First-principles data

According to r2SCAN+rVV10, the (0001) surface of YAgTeS (R-3m) (ending in S over Y) has a surface energy per unit area of 0.6 J/m2.
At the DFT (r2SCAN) level, the (0 0 1) facet of wolframite-type indium vanadate (top layer O, then O and InV) shows a surface energy per unit area of 1.1 J/m2.